Simulation summary

Crystal	Symmetry	Method	Remark	Mixing enthalpy with respect to Fm-3m Cs2NaAlF6 and Fm-3m Cs2NaAlBr6 [meV/atom]
Cs2NaAlBr5F	I4mm	DFT-r2SCAN	doubtful: the cell and its end members may not have kept one structure	10.96